## SnGeSi2O8 in Cmmm
DFT-PBEsol results
ΔE_f: -2.21 eV atom⁻¹

## GaAl2P3 in #156
MACE-MPA-0 (machine-learned potential) results
ΔE_f: -0.56 eV atom⁻¹

## Sr4GeBr4 in P-43m
DFT (r2SCAN) results
remark: doubtful: it includes the strain energy of another functional's geometry
ΔE_f: -1.71 eV atom⁻¹

## Cd5SeTe4 in R3m
MACE-MPA-0 (machine-learned potential) results
ΔE_f: -0.51 eV atom⁻¹

## ordered ZrS1.5Se0.5 in #156
optB88-vdW results
remark: doubtful: it includes the strain energy of another functional's geometry
ΔE_f: -1.71 eV atom⁻¹

## Ti2N2O in #36
DFT-PBEsol results
remark: doubtful: it includes the strain energy of another functional's geometry
ΔE_f: -1.84 eV atom⁻¹

## Sc2YN3 in #12
DFT (LDA) results
remark: doubtful: it includes the strain energy of another functional's geometry
ΔE_f: -2.26 eV atom⁻¹

## Ge7S3Se4 in #160, R3m order with 14% unlike pairs
DFT-PBE results
ΔE_f: -0.26 eV atom⁻¹

## Sc2Ga2P2SbAs in Pmm2
DFT-PBE results
ΔE_f: -0.47 eV atom⁻¹

## γ′-Fe4C in Pm-3m
MACE-MPA-0 (machine-learned potential) results
ΔE_f: 0.07 eV atom⁻¹

## YSc2GaN4 in C2/m
MACE-MPA-0 (machine-learned potential) results
ΔE_f: -1.31 eV atom⁻¹

## CaAg4PSb in #160
DFT-PBE results
ΔE_f: -0.25 eV atom⁻¹